revPBE gives Li9BiSb2 (space group Immm) (remark: doubtful: it includes the strain energy of another functional's geometry) a Li3Sb–Li3Bi mixing energy (Fm-3m endmembers as reference) of 1.519 meV atom⁻¹.